Calculated properties

amorphous oxide of In and Zn in the atomic ratio 1:3, O atom (bonded to 3 In and 1 Zn; 3.31 Å from the defect) at an O vacancy with one H 2.5 Å away (charge -1; as H on metal; the missing O was bonded to 1 In and 3 Zn; the metals nearest to the vacant site are Zn at 1.5 Å, Zn at 1.7 Å, In at 2.1 Å, Zn at 2.1 Å and Zn at 3.1 Å) by LAK on r2SCAN geometries (remark: such values missed their lab check; a learned potential made the glass; it may ionize in a larger cell; metals trap two of the electrons, and in HSE06 such forms are almost never as stable as charge +1) → ¹⁷O quadrupolar coupling constant C_Q -1.41 MHz
chlorine-passivated Si₀.₅Ge₀.₅(100)-2×1 surface (one Cl on each dimer atom), C atom (in C4H10Ga; bonded to 3 H and C; one of 2 alike) of reacted GaEt3 (split into C4H10ClGa (with Cl from the slab, on Cl) and C2H5 (on Ge)), adsorbed at an areal density of 0.82/nm² by PBEsol ΔSCF on r2SCAN+rVV10 geometries (remark: its lab check passed, but had no case like this; one random arrangement of the alloy; other products may be lower) → BE(C 1s) relative to E_vac of the surface prior to adsorption (single-line experimental calibration) 290.03 eV
amorphous indium gallium zinc oxide with an atomic ratio of In:Ga:Zn = 2:1:3, O atom (bonded to 1 In and 3 Zn; to 4 Zn without the defect; 2.99 Å from the defect) at an O vacancy holding one H (charge -1; as H on metal; the missing O was bonded to 1 Ga and 3 Zn; nearest metals Ga at 1.8 Å, Zn at 1.9 Å, Zn at 2.5 Å, Zn at 2.9 Å and Zn at 3.3 Å) by LAK on r2SCAN geometries (remark: such values missed their lab check; a learned potential made the glass; it may ionize in a larger cell; metals trap two of the electrons, and in HSE06 such forms are almost never as stable as charge +1) → ¹⁷O quadrupolar coupling constant C_Q -2.59 MHz
α-cristobalite SiO2(101) with 4.9 single silanols per nm², C atom (in CHCuO2; bonded to H, 2 O and Cu) of the adsorbed product of the step O-Cu(hfac)* + HCOOH → O-Cu(O2CH)* + Hhfac (earlier: Cu(hfac)2 binds at O-H and loses hfac as Hhfac), coverage 0.61 per nm² by r2SCAN on r2SCAN+rVV10 geometries (remark: the product may have lower forms) → ground-state Bader charge of C 1.65 e
hydroxylated (-111) surface of monoclinic HfO₂ with 2.3 terminal and 2.3 bridging OH groups per nm², C atom (bonded to 3 H and Zn) of intact adsorbed ZnMe2, adsorbed at an areal density of 0.76/nm² by PBEsol ΔSCF on r2SCAN+rVV10 geometries (remark: its lab check passed, but had no case like this) → BE(C 1s) relative to E_vac of the surface prior to adsorption (single-line experimental calibration) 288.52 eV
aqueous [Ce(C6H4NO2)(H2O)7]²⁺, capped square antiprismatic, doublet, ligand bound by 1 carboxyl O and 1 ring N; ligand, in any protonation state: picolinate by B3LYP-D4/C-PCM with no outer waters → Ce-O(carboxy) bond length 2.452 Å, cerium–ring nitrogen bond length 2.678 Å, r_min(Ce–O_water) 2.605 Å, maximum Ce–O(water) bond length 2.635 Å
Si on Hf's site near the interface of amorphous HfO2 on amorphous SiO2, 0.3 Å into the amorphous HfO2 from interface 2, at a site bonded to 7 O by r2SCAN (remark: one site in one model; a metastable level in HSE06; the glass itself may hold the carrier; not converged with the cell's size; the same calculation in HSE06 missed its lab check) → (-1/-2) charge transition level above the a-HfO₂ VBM 3.88 eV
Al/Zn(0001) (single adatom) by r2SCAN+rVV10 → adatom–Zn bond length (shortest) at the most stable site 2.63 Å, elevation above the unadsorbed surface's outermost atom at the energetically lowest site 2.07 Å, Bader charge in the most favourable adsorption site 0.42 e, Hirshfeld spin moment (absolute value) of the adsorbed atom at its global-minimum adsorption site 0.00 μ_B
amorphous indium gallium zinc oxide with an atomic ratio of In:Ga:Zn = 1:3:2, Zn atom (bonded to 4 O; 3.59 Å from the defect) at interstitial H (charge +1; as a hydroxyl; nearest metals Ga at 2.4 Å, Zn at 2.6 Å, Ga at 2.7 Å, Ga at 2.9 Å and Zn at 3.0 Å) by LAK on r2SCAN geometries (remark: such values missed their lab check; a learned potential made the glass) → ⁶⁷Zn C_Q -23.4 MHz
additional B atom in a-WSi₂, in one cell, at the highest saddle of the easiest endless path, with nearby atoms Si 1.96, Si 2.03, W 2.16, W 2.28, W 2.50 Å away, without zero-point energy by RPBE on rescaled r2SCAN geometries (remark: not checked against measurements; the glass itself settled at a site, which makes this unsure; for H in metallic glasses such barriers are mostly above the measured ones; a learned potential made the glass) → Ea,diff 1.57 eV
Si vacancy with added 3 H near the interface of SiO2 on the polar faces of 4H-SiC, in the 4H-SiC, 0.7 Å away from interface 1 with SiO₂, Si face (0001) by HISS (remark: one site in one model; the defect moves or rebonds away from this site; includes a wider rearrangement of the stack; not checked against measurements) → −ΔE for the capture of 3 free H atoms, with q = +1 before and after capture 9.30 eV, −ΔE for the capture of 3 free H atoms, with q = 0 before and after capture 12.00 eV
layered hexagonal (held flat) Al0.75Sc0.25N with Mg on 8.33% of the cation sites and Ti on 8.33% of the cation sites, stress-free, one quasi-random Al28Sc12Ti4Mg4N48 cell by HSE06 on r2SCAN+rVV10 geometries (remark: not checked against measurements) → valence band edge relative to the wurtzite VBM, with levels aligned at the anions 0.84 eV, E_CBM − E_CBM(wurtzite), aligned at the anions -0.10 eV
Ga₂O₃ bulk phase (space group C2/m), etch reaction 1/2 Ga2O3(s) + 3 HCl(g) + 2 CH3CN(g) → GaCl3(CH3CN)2(g) + 1.5 H2O(g) by HSE06-D3(BJ)//r2SCAN+rVV10 (remark: only r2SCAN+rVV10 has a lab check's verdict) → overall reaction energy per atom removed -1.24 eV
surface reaction Mo(CH₂CHCHCH₂)₃_ads → Mo(CH₂CHCHCH₂)₂(CH₂CHCCH₂)_ads + H_ads on Mo(110) with 1.7 × 10¹⁴ cm⁻² of preadsorbed CH₂CHCHCH₂, periodic surface cell of 1.75 square nanometres by harmonic transition-state theory on RPBE//rev-vdW-DF2 (remark: any barrier to entering the layer is left out; may be too fast, as any rise to the separated fragments isn't counted) → log10 γ (reaction probability per gas-phase collision with the surface, no blocking by the layer, 300 °C) -9.0
AlN with dual cation substitution by Li (12.5%) and Ta (12.5%) in the layered-hexagonal (h-BN-type) phase, layers held planar, 0 GPa, Al₃₆Li₆Ta₆N₄₈ quasirandom supercell, single configuration by r2SCAN+rVV10 (remark: not checked against measurements) → a-axis length 3.348 Å, cell length c 4.233 Å
amorphous InGaZnO4 (cooled at 3 K/ps), O atom (bonded to 3 In and 1 Zn at 2.06 to 2.55 Å), defect-free, quenched sample 6 by HSE06 on r2SCAN geometries (remark: such values missed their lab check; a learned potential made the glass) → ¹⁷O quadrupolar coupling constant C_Q 1.91 MHz